Computed values

V2SiO4 (Pnma, no. 62); DFT-r2SCAN; shear modulus of elasticity 66 GPa; modulus of elasticity 171 GPa
Tm2Cu2Hg (P4/mbm, no. 127); DFT-r2SCAN; shear modulus of elasticity 32 GPa; modulus of elasticity 86 GPa
In4Se3S (P63mc); r2SCAN+rVV10; shear modulus of elasticity 16 GPa; modulus of elasticity 40 GPa
Sc2GaC MAX phase; DFT-r2SCAN; shear modulus of elasticity 55 GPa; modulus of elasticity 138 GPa
ZrFe3 (P6_3/mmc, no. 194); DFT-r2SCAN; shear modulus of elasticity 84 GPa; modulus of elasticity 212 GPa
LiCa4B3N6 (Im-3m, no. 229); DFT-r2SCAN; shear modulus of elasticity 53 GPa; modulus of elasticity 132 GPa
BaZnGa (Imm2, no. 44); r2SCAN+rVV10; shear modulus of elasticity 17 GPa; modulus of elasticity 44 GPa
MnFeSiO5 (Pnnm, no. 58); r2SCAN+U; shear modulus of elasticity 59 GPa; modulus of elasticity 151 GPa
gamma-CuTi-type ZrAg; DFT-r2SCAN; shear modulus of elasticity 51 GPa; modulus of elasticity 132 GPa
Li2Sn2Se3 (C2/m); r2SCAN+rVV10; shear modulus of elasticity 19 GPa; modulus of elasticity 45 GPa
Cd3O2(SO4) (P-1, no. 2); DFT-r2SCAN; shear modulus of elasticity 27 GPa; modulus of elasticity 74 GPa
Mg7In8ReF40 (P-1, no. 2); DFT-r2SCAN; shear modulus of elasticity 37 GPa; modulus of elasticity 95 GPa
MoSi2-type Ti2Pd; DFT-r2SCAN; shear modulus of elasticity 65 GPa; modulus of elasticity 172 GPa
Ta5Ge3 (I4/mcm); r2SCAN+rVV10; shear modulus of elasticity 123 GPa; modulus of elasticity 310 GPa
AgC3ON3 (Pbca, no. 61); r2SCAN+rVV10; shear modulus of elasticity 6 GPa; modulus of elasticity 17 GPa
SbAsSe3 (Pnma, no. 62); DFT-r2SCAN; shear modulus of elasticity 12 GPa; modulus of elasticity 31 GPa
Mn2Ga3 (P4/m, no. 83); DFT-r2SCAN; shear modulus of elasticity 58 GPa; modulus of elasticity 144 GPa
CeFe6Ga6 (Immm, no. 71); DFT-r2SCAN; shear modulus of elasticity 69 GPa; modulus of elasticity 171 GPa
LiMoN2 (R3m, no. 160); DFT-r2SCAN; shear modulus of elasticity 81 GPa; modulus of elasticity 209 GPa
Hg3Se2S (Imm2, no. 44); r2SCAN+rVV10; shear modulus of elasticity 13 GPa; modulus of elasticity 35 GPa
SrLaFeSnO6 (Pc, no. 7); r2SCAN+U; shear modulus of elasticity 81 GPa; modulus of elasticity 209 GPa
YSc2S4 (C2/m, no. 12); DFT-r2SCAN; shear modulus of elasticity 46 GPa; modulus of elasticity 112 GPa
NpCuGe (P6_3/mmc, no. 194); DFT-r2SCAN; shear modulus of elasticity 56 GPa; modulus of elasticity 138 GPa
Er2Rh12Ge7 (P-6); DFT-r2SCAN; shear modulus of elasticity 72 GPa; modulus of elasticity 191 GPa
6H-perovskite Ba3ZnIr2O9; DFT-r2SCAN; shear modulus of elasticity 49 GPa; modulus of elasticity 130 GPa
SbAsTe3 (C2/m, no. 12); r2SCAN+rVV10; shear modulus of elasticity 19 GPa; modulus of elasticity 46 GPa
Ag2HgGeTe2S2 (Pmn21); r2SCAN+rVV10; shear modulus of elasticity 14 GPa; modulus of elasticity 38 GPa
SrPt4Bi12 (Im-3, no. 204); r2SCAN+rVV10; shear modulus of elasticity 18 GPa; modulus of elasticity 51 GPa
Nb2BS (P63/mmc); r2SCAN+D4; shear modulus of elasticity 127 GPa; modulus of elasticity 314 GPa
Y3Cu2Ga (Cmcm, no. 63); DFT-r2SCAN; shear modulus of elasticity 21 GPa; modulus of elasticity 56 GPa
Pb7MnZr8O24 (Pm); DFT-PBEsol; shear modulus of elasticity 63 GPa; modulus of elasticity 163 GPa
CsCuHfTe3 (P2_1/m, no. 11); r2SCAN+rVV10; shear modulus of elasticity 15 GPa; modulus of elasticity 38 GPa